With DFT-PBEsol, we obtain for TaTiCSi [Pmm2, No. 25] an enthalpy of formation of -0.32 eV atom⁻¹. With r2SCAN+rVV10, we obtain for Zn$_4$BeS$_5$ [I$\bar{4}$m2, No. 119] an atomic volume of 18.3 Å³/atom. With BEEF-vdW, we obtain for HfSiC2 [Pmn21] an enthalpy of formation of -0.24 eV atom⁻¹. Calculations on Li2AlBS4 [I-4] with DFT-PBEsol yield a static dielectric constant κ of 7.5. With DFT-r2SCAN, we obtain for Pb$_8$S$_3$Se$_4$Te [R3m, No. 160] (remark: without LO-TO splitting) a highest-frequency Γ mode without LO–TO splitting of 219 cm^-1. Calculations on K2CoF2Br2 [C2/m] with DFT-PBEsol yield an enthalpy of formation of -1.78 eV atom⁻¹. Calculations on AlPt$_6$Ta [P4/mmm, No. 123] with DFT-PBEsol yield an enthalpy of formation of -0.74 eV atom⁻¹. With PET-OMAD-S+D3(BJ) (machine-learned potential), we obtain for AlGaInP$_3$ [C222$_1$, No. 20] a Debye characteristic temperature from elastic data of 365.9 K. With DFT-r2SCAN, we obtain for AlInPSb [Pmc2$_1$, No. 26] a calculated E$_g$^dir of 0.862 eV. With HSE12, we obtain for AuNbTa [P4/nmm, No. 129] an atomic volume of 17.6 Å³/atom. Calculations on CuAuYMg [F$\bar{4}$3m, No. 216] with TM yield an enthalpy of formation of -0.40 eV atom⁻¹. With SCAN+rVV10, we obtain for VMgI$_4$ [R$\bar{3}$m, No. 166] (remark: doubtful: it includes the strain energy of another functional's geometry) an enthalpy of formation of -1.25 eV atom⁻¹.